DFT results

Compound, Space group, Functional, Average interband ε₂ between 800 and 2500 nm
Ti2WB6, P6/mmm, r²SCAN, 37
HfCrAs2, "P-3m1, #164", r²SCAN, 30
FeCuZn, "I4mm, #107", r²SCAN, 27
Pd3Pt3Cu2, "Pmmm, #47", r²SCAN, 49
Ta2Ga3Al, "C2/m, #12", r²SCAN, 35
Yb2In3Ga, "P3m1, #156", r²SCAN, 25
Pd8GaSb2, "Immm, #71", r²SCAN, 41
SrCu2In3, "P6/mmm, #191", r²SCAN, 33
WRu5Ga4, P4/mmm, r²SCAN, 25
YbIn2, "P6_3/mmc, #194", r²SCAN, 25
WNi6Ir, "Fmmm, #69", r²SCAN, 83
MnGe, "P6/mmm, #191", r²SCAN, 19
Hf2InN, "P6_3/mmc, #194", r²SCAN, 24
CaScPd2As2, "P6_3/mmc, #194", r²SCAN, 8.9
Zr3RuGa3, "C2/m, #12", r²SCAN, 35
Ti3NiIr2InAl2, "Amm2, #38", r²SCAN, 32
V4Si2C, "Pbam, #55", r²SCAN, 34
Zr3Cu4Ga4, "Immm, #71", r²SCAN, 37
Hf2TiIrAu2Al3, Amm2, r²SCAN, 32
ZrRhPdPt, "Pmmm, #47", r²SCAN, 20
BaCu2AlSe4, "I222, #23", r²SCAN+rVV10, 6.3
CaNbGe3, "P6_3/mmc, #194", r²SCAN, 25
Zr3Pd3Al2, "P6_3/mcm, #193", r²SCAN, 36
Ca2ZnGe2, "C2/m, #12", r²SCAN, 13